amorphous Al₂SiO₅ network, one Ne atom by transition-state theory on rev-vdW-DF2 on r²SCAN+rVV10 geometries (remark: not checked against measurements; a learned potential made the glass; uncertain by an order of magnitude or more; a real film may be far more permeable) => log10 permeability in mol/(m s Pa) at 25 °C (dilute-gas limit, median of 5 cells) -45.2, log10 permeability in mol/(m s Pa) at 200 °C (dilute-gas limit, median of 5 cells) -33.7, log10 permeability in mol/(m s Pa) at 400 °C (dilute-gas limit, median of 5 cells) -27.9, log10 permeability in mol/(m s Pa) at 900 °C (dilute-gas limit, median of 5 cells) -21.9
ScBr₃_ad on the Al₃Sc(111) facet terminated by both Al and Sc and already bearing CH₃CH(CH₂)CH₃ at a surface density of 3.4 nm⁻², lateral cell area: 1.16 nm² by rev-vdW-DF2 (remark: this method missed its lab check on clean surfaces; the layer rearranges into a higher form than its reference, and a lower one may exist) => E_ads (negative if bound) -1.41 eV, ΔΔE_ads vs. clean surface (positive = weaker binding) 1.80 eV
[Ce(C₂O₄)₂(H₂O)₅] (solvent: water), capped square antiprismatic, singlet, ligand bound by 4 carboxyl O; ligand, in any protonation state: oxalate by B3LYP-D4/C-PCM with 12 explicit outer waters => average Ce–O(carboxyl) bond length 2.354 Å, average cerium–water bond length 2.533 Å, number of solute–outer water hydrogen bonds with the solute as donor 8, no. of H-bonds accepted from outer H₂O 6
bare Ge(001) slab with the (2×1) reconstruction, band of the Ge-H stretch of GeH bonded to B and two Ge (one mode per cell) at the reacting site after the step BH3(g) → BH2* + H* (at the two atoms of one dimer (bare Ge and bare Ge)), A_cell = 2.6 nm² by rev-vdW-DF2 (remark: other bonds also changed, which the equation doesn't show; the product may have lower forms) => harmonic vibrational wavenumber ν̃ 1886 cm⁻¹
F on O's site in amorphous Ga-Zn oxide (Ga:Zn = 1:1), mean over sites, Fermi level at the conduction band minimum, against ½F2 and ½O2 by r²SCAN (remark: a learned potential made the glass; not checked against measurements; some of its traps are shallow in r2SCAN, and may ionise in a larger cell) => formation energy in charge state -1 0.57 eV
tetragonal strontium titanium oxide, pair made of a Ti-site vacancy and a H interstitial defect, charge -3, C1 but nearly Cs symmetry, local vibrational mode: the only one, mainly a stretch of O-H by r²SCAN (remark: the perfect host has unstable modes in r2SCAN) => 1D anharmonic fundamental frequency along this mode 3430 cm⁻¹, anharmonic v = 0 → 2 transition wavenumber 6671 cm⁻¹, anharmonic fundamental frequency with H replaced by D 2534 cm⁻¹, frequency ratio r = ω_H/ω_D including anharmonicity 1.354, anharmonic frequency shift relative to the harmonic value -5.0 %
Ge cluster model Ge(GeH₃)₃-GeH₃ undergoing Ge-Ge oxidation by ClO⁻ in water, 3 extra explicit waters, c(etchant) = 1 mol/L, oxidation in one step by ωB97M-V/SMD//B3LYP-D4 (remark: this method missed its lab check) => electronic complexation energy (reactant complex minus separated reactants) -31.1 kJ/mol, electronic energy of the transition state relative to the separated reactants (2 Ge-O bonds form, Ge-Ge breaks and O-Cl breaks) 46.1 kJ/mol, product complex (PC) electronic energy relative to infinitely separated reactants -362.6 kJ/mol
RhCl(CO)₂_ad on the RhAl(110) facet terminated by both Al and Rh and already bearing CH₃ at a surface density of 5.9 nm⁻², lateral cell area: 1.01 nm² by rev-vdW-DF2 (remark: it may split as it lands) => nearest surface Al distance from adsorbate Rh 2.50 Å, shortest bond from adsorbate Rh to surface Rh 2.75 Å, nearest surface Rh distance from adsorbate C 2.04 Å, nearest surface Al distance from adsorbate Cl 2.38 Å, max. Rh-C bond length (adsorbate) 1.95 Å, max. C-O bond length (adsorbate) 1.19 Å
GaP (gallium monophosphide) [F-43m, #216], Mg_Ga at the Ga core of the Lomer edge dislocation, Burgers vector 1/2⟨110⟩, line along ⟨110⟩, glide plane (001), core structure: 5/7 ring, one defect per 15.4 Å of line by r²SCAN (remark: the crystal between the cell's cores is strongly sheared) => shortest bond length of Mg at the dislocation core in the -1 charge state 2.55 Å, Löwdin atomic charge of Mg at the dislocation core (defect charge state -1) 1.42 e, separation between the most favourable binding site and the centre of the dislocation core in charge state -1 3.9 Å, percentage excess in Voronoi volume, in the pristine core, at its preferred site in charge state -1 11.0 %
Aurivillius-phase strontium bismuth tantalum oxide [Cmc2₁, #36], Ir substitutional on Ta by HSE => Ir–O nearest-neighbour bond length for charge -1 1.93 Å, off-center displacement of Ir (charge state -1) 0.09 Å, Ir–O nearest-neighbour bond length for charge -2 2.01 Å, off-center displacement of Ir (charge state -2) 0.11 Å
fivefold site of ScF₃(100), reaction Sc* + 3 F* + 2 Hdmae(g) → Sc vacancy + ScF(dmae)2(g) + 2 HF(g) (dmae = 2-dimethylaminoethoxide) at a top Sc atom (originally bonded to 5 F), A = 1.62 nm² per surface cell by ωB97M-V//r²SCAN+rVV10 (remark: r2SCAN+rVV10 missed its lab check on which materials etch; includes a rearrangement of the surface; the vacancy's form may be peculiar to r2SCAN+rVV10) => overall reaction energy per atom removed 4.81 eV
WN (tungsten mononitride) [Pm-3m, #221], Ir substitutional on N, rich limits from the elemental reference phases or the onset of spontaneous vacancy formation, neglecting secondary compound phases by RPBE on r²SCAN geometries (remark: not checked against measurements) => defect formation energy of dissolved Ir, W-rich chemical potentials, bulk Ir reference 3.18 eV, defect formation energy of dissolved Ir, N-rich chemical potentials, bulk Ir reference 3.66 eV
aqueous-phase reaction between S(O)₂(OH)(OOH) and GeH₃(GeH₃) forming H₂SO₄ and GeH₂(OH)(GeH₃), undissociated solutes at 1 mol L⁻¹ in pure water, no explicit solvent molecules by ωB97M-V/C-PCM//B3LYP-D4 (remark: checked against only a few measurements) => ΔG of reaction (25 °C) -366.4 kJ/mol
amorphous InZnO_x (In/Zn = 5/1), Zn atom (bonded to 4 O; 2.52 Å from the defect) at interstitial H (charge -1; as a hydroxyl; nearest metals Zn at 2.5 Å, In at 2.6 Å, In at 2.9 Å, In at 2.9 Å and In at 3.0 Å) by r²SCAN (remark: such values missed their lab check; a learned potential made the glass; it may ionize in a larger cell; metals trap two of the electrons, and in HSE06 such forms are almost never as stable as charge +1) => QCC C_Q for Zn-67 42.0 MHz, EFG asymmetry parameter η 0.62
GaN (gallium mononitride), antisite N on the Ga sublattice, charge -2, spin 1, about C1 symmetry, nucleus: Ga with 4 N at 1.84 to 2.01 Å, 2.79 Å from the atom with the most spin by DD-PBE0 on HSE06 geometries (remark: the state is in doubt; the ground state is unsure) => e²qQ/h for ⁶⁹Ga -34.0 MHz, Voronoi spin population of the atom 0.003 electrons
one Se atom on free-standing graphene with a four-atom hole (one C and its three neighbours) by transition-state theory on HSE06-D3(BJ) on r²SCAN+rVV10 geometries (remark: not checked against measurements; bonds of the sheet break open; a lower site may be missing; only between two bound sites, not for getting free; rough, by a factor of ten or more; no tunnelling) => log10 of the rate constant in s⁻¹ for crossing the barrier through the sheet from the landing site at 25 °C 6.6, log10 of the rate constant in s⁻¹ for crossing the barrier through the sheet from the landing site at 400 °C 9.8